Calculated properties

formula  case  theory  remark  result
clean (100) surface of TiN  surface Ti atom (bonded to H and 5 N; level with the adsorbate-free surface's top heavy atom) beside the adsorbed product of the step H2O → OH* + H* (H2O dissociates at a bond to H), coverage 0.86 per nm²  r2SCAN ΔSCF on r2SCAN+rVV10 geometries  its lab check passed, but had no case like this; the product may have lower forms  core-level Ti 2p3/2 binding-energy shift (relative to the substrate's own line) 0.25 eV; initial-state part of the Ti 2p3/2 shift (relative to the substrate's own line) 0.19 eV; final-state (screening) part of the Ti 2p3/2 shift (relative to the substrate's own line) 0.06 eV
clean anatase TiO2(101) surface  surface Ti atom (bonded to 5 O, and to F of the adsorbate; 0.6 Å below the adsorbate-free surface's top heavy atom) beside reacted SiF4 (split into F3Si (on O and Ti) and F (on Ti)), coverage 0.86 per nm²  r2SCAN ΔSCF on r2SCAN+rVV10 geometries  its lab check passed, but had no case like this; other products may be lower; less sure, as electrons probably drifted into a level that the hole pulls down; less sure for a transition metal in a compound  core-level Ti 2p3/2 binding-energy shift (relative to the substrate's own line) 0.50 eV; final-state (screening) part of the Ti 2p3/2 shift (relative to the substrate's own line) 0.29 eV